1. Ruddlesden-Popper barium orthoplumbate (I4/mmm), element: O, temperature: 1200, vacancies: 2: PET-MAD corrected by r2SCAN, by classical dynamics log10 of O's tracer diffusion coefficient (or its upper limit) at 1200 K with 2% of its sites empty, in dynamics under a potential corrected by DFT -6.94 cm²/s, log ionic conductivity of O (or its upper limit) at 1200 K with 2% of its sites empty -1.57 log₁₀ of S/cm
2. Ba2BiNbO6 (Cmc21), element: O, temperature: 1200, vacancies: 2: PET-MAD corrected by LAK, by classical dynamics log10 of O's tracer diffusion coefficient (or its upper limit) at 1200 K with 2% of its sites empty, in dynamics under a potential corrected by DFT -5.96 cm²/s, log10 of O's ionic conductivity (or its upper limit) at 1200 K with 2% of its sites empty, in dynamics under a potential corrected by DFT -0.39 S/cm, activation energy of O's diffusion with 2% of its sites empty, in dynamics under a potential corrected by DFT 0.55 eV
3. Ba11 Bi8 O36 Pb1 Te4 (P1), element: O, temperature: 1200, vacancies: 2: PET-MAD corrected by r2SCAN, by classical dynamics (remark: an upper limit) log10 of O's tracer diffusion coefficient (or its upper limit) at 1200 K with 2% of its sites empty, in dynamics under a potential corrected by DFT -7.13 cm²/s, log ionic conductivity of O (or its upper limit) at 1200 K with 2% of its sites empty -1.81 log₁₀ of S/cm
4. BaZnO2 (barium zincate) (P3121), element: O, temperature: 1200, vacancies: 2: PET-MAD corrected by r2SCAN+U, by classical dynamics log10 of O's tracer diffusion coefficient (or its upper limit) at 1200 K with 2% of its sites empty, in dynamics under a potential corrected by DFT -7.12 cm²/s, log ionic conductivity of O (or its upper limit) at 1200 K with 2% of its sites empty -1.79 log₁₀ of S/cm, activation energy of O's diffusion with 2% of its sites empty, in dynamics under a potential corrected by DFT 0.75 eV
5. CuMg9O10 (C2/m): PET-OMat corrected by r2SCAN+U, by classical dynamics (remark: an upper limit) log10 of O's tracer diffusion coefficient (or its upper limit) at 1200 K with 2% of its sites empty, in dynamics under a potential corrected by DFT -8.43 cm²/s, log ionic conductivity of O (or its upper limit) at 1200 K with 2% of its sites empty -2.94 log₁₀ of S/cm
6. LaAgTi2O6 (R32), element: O, temperature: 1200, vacancies: 2: PET-MAD corrected by r2SCAN, by classical dynamics log10 of O's tracer diffusion coefficient (or its upper limit) at 1200 K with 2% of its sites empty, in dynamics under a potential corrected by DFT -6.28 cm²/s, log ionic conductivity of O (or its upper limit) at 1200 K with 2% of its sites empty -0.72 log₁₀ of S/cm, activation energy of O's diffusion with 2% of its sites empty, in dynamics under a potential corrected by DFT 0.47 eV
7. Ba2 Bi2 O5 (Pnnm), element: O, temperature: 1200, vacancies: 2: PET-MAD corrected by r2SCAN+U, by classical dynamics log10 of O's tracer diffusion coefficient (or its upper limit) at 1200 K with 2% of its sites empty, in dynamics under a potential corrected by DFT -6.19 cm²/s, log ionic conductivity of O (or its upper limit) at 1200 K with 2% of its sites empty -0.75 log₁₀ of S/cm
8. perovskite calcium titanate (Pnma), element: O, temperature: 1200, vacancies: 2: PET-MAD corrected by r2SCAN+U, by classical dynamics log10 of O's tracer diffusion coefficient (or its upper limit) at 1200 K with 2% of its sites empty, in dynamics under a potential corrected by DFT -6.41 cm²/s, log ionic conductivity of O (or its upper limit) at 1200 K with 2% of its sites empty -0.87 log₁₀ of S/cm, activation energy of O's diffusion with 2% of its sites empty, in dynamics under a potential corrected by DFT 0.49 eV
9. Bi8 La10 O27 (P1), element: O, temperature: 1200, vacancies: 2: PET-MAD corrected by r2SCAN, by classical dynamics log10 of O's tracer diffusion coefficient (or its upper limit) at 1200 K with 2% of its sites empty, in dynamics under a potential corrected by DFT -6.04 cm²/s, log ionic conductivity of O (or its upper limit) at 1200 K with 2% of its sites empty -0.48 log₁₀ of S/cm
10. brannerite CeTi2O6, element: O, temperature: 1200, vacancies: 2: PET-OMat corrected by r2SCAN+U, by classical dynamics log10 of O's tracer diffusion coefficient (or its upper limit) at 1200 K with 2% of its sites empty, in dynamics under a potential corrected by DFT -7.09 cm²/s, log ionic conductivity of O (or its upper limit) at 1200 K with 2% of its sites empty -1.39 log₁₀ of S/cm, activation energy of O's diffusion with 2% of its sites empty, in dynamics under a potential corrected by DFT 0.62 eV
11. La3Bi5O12 (I-43m), element: O, temperature: 1200, vacancies: 2: PET-MAD corrected by r2SCAN, by classical dynamics (remark: an upper limit) log10 of O's tracer diffusion coefficient (or its upper limit) at 1200 K with 2% of its sites empty, in dynamics under a potential corrected by DFT -6.74 cm²/s, log ionic conductivity of O (or its upper limit) at 1200 K with 2% of its sites empty -1.30 log₁₀ of S/cm
12. Bi3 O6 Y1 (R3), element: O, temperature: 1200, vacancies: 2: PET-MAD corrected by SCAN, by classical dynamics log10 of O's tracer diffusion coefficient (or its upper limit) at 1200 K with 2% of its sites empty, in dynamics under a potential corrected by DFT -5.31 cm²/s, log10 of O's ionic conductivity (or its upper limit) at 1200 K with 2% of its sites empty, in dynamics under a potential corrected by DFT 0.21 S/cm, activation energy of O's diffusion with 2% of its sites empty, in dynamics under a potential corrected by DFT 0.58 eV
13. Sr2GeO4 (strontium orthogermanate) (Pnma), element: O, temperature: 1200, vacancies: 2: PET-MAD corrected by r2SCAN, by classical dynamics (remark: an upper limit) log10 of O's tracer diffusion coefficient (or its upper limit) at 1200 K with 2% of its sites empty, in dynamics under a potential corrected by DFT -7.74 cm²/s, log ionic conductivity of O (or its upper limit) at 1200 K with 2% of its sites empty -2.29 log₁₀ of S/cm
14. anatase titanium dioxide (I41/amd), element: O, temperature: 1200, vacancies: 2: PET-MAD corrected by r2SCAN+U, by classical dynamics log10 of O's tracer diffusion coefficient (or its upper limit) at 1200 K with 2% of its sites empty, in dynamics under a potential corrected by DFT -6.36 cm²/s, log ionic conductivity of O (or its upper limit) at 1200 K with 2% of its sites empty -0.11 log₁₀ of S/cm
15. α-bismuth oxide, element: O, temperature: 1200, vacancies: 2: PET-MAD corrected by r2SCAN+U, by classical dynamics log10 of O's tracer diffusion coefficient (or its upper limit) at 1200 K with 2% of its sites empty, in dynamics under a potential corrected by DFT -6.80 cm²/s, log10 of O's ionic conductivity (or its upper limit) at 1200 K with 2% of its sites empty, in dynamics under a potential corrected by DFT -1.36 S/cm, activation energy of O's diffusion with 2% of its sites empty, in dynamics under a potential corrected by DFT 1.01 eV
16. Ba2 Ce1 O6 Pb1 (P21/c), element: O, temperature: 1200, vacancies: 2: PET-OMat corrected by r2SCAN, by classical dynamics log10 of O's tracer diffusion coefficient (or its upper limit) at 1200 K with 2% of its sites empty, in dynamics under a potential corrected by DFT -6.45 cm²/s, log ionic conductivity of O (or its upper limit) at 1200 K with 2% of its sites empty -1.01 log₁₀ of S/cm, activation energy of O's diffusion with 2% of its sites empty, in dynamics under a potential corrected by DFT 0.48 eV